Formula & Symmetry & System & Functional & Remark & Result \\
\hline
PtTe & R-3m & sheet, 1 layer & r2SCAN & doubtful: it includes the strain energy of another functional's geometry & formation energy -0.3 eV atom⁻¹ \\
Al$_2$GaP$_3$ & P3m1, #156 & Al-site Pb (site 2 of 2), 1-in-8 replacement & revPBE+D3 & doubtful: the moment doesn't fit the electron count, so bands are partly filled on this k-mesh & calculated maximum bandgap in the neighbourhood of the Fermi energy 0.556 eV; calculated E$_{gap}$ (HOMO-LUMO) 0.000 eV \\
TiReSi & P$\bar{6}$2m, #189 & (10$\bar{1}$0) surface, 13.7 Å slab & PBE & - & average DOS within approximately ±0.2 eV of the Fermi level 0.567 states/eV per atom \\
TiNbC$_2$ & R$\bar{3}$m, #166 & C-site N, 1-in-14 replacement & PBE & - & cell length a 3.119 Å; lattice constant c 15.26 Å; average distance from the impurity site to the 6 nearest atoms 2.217 Å; per-atom volume change ΔV/V$_0$ -0.330 % \\
C$_5$Si & P3m1, #156 & C-site Al (site 5 of 5), +0.75% biaxial strain in the (0001) plane (cubic {111}), 1 in 45 substituted & PBE+D3(BJ) & - & calculated maximum bandgap in the neighbourhood of the Fermi energy 1.112 eV; calculated E$_{gap}$ (HOMO-LUMO) 0.000 eV \\
SnSi$_3$Ge$_4$ & Amm2, #38 & Sn-site Ga, biaxial ε$_∥$ = -2% on (001), doping level 1/4 & PET-MAD-S 1.6 (machine-learned potential) & - & substitution energy -0.6 eV \\
TaSeS & P3m1, #156 & - & LDA & doubtful: it includes the strain energy of another functional's geometry & ΔH$_{mix}$ relative to TaSe$_2$ (P$\bar{3}$m1) and TaS$_2$ (P$\bar{3}$m1) 2.930 meV atom⁻¹ \\
marcasite-type nickel diantimonide & - & (010) surface, 12.5 Å slab & PBEsol & - & average DOS within approximately ±0.2 eV of the Fermi level 0.529 states/eV per atom \\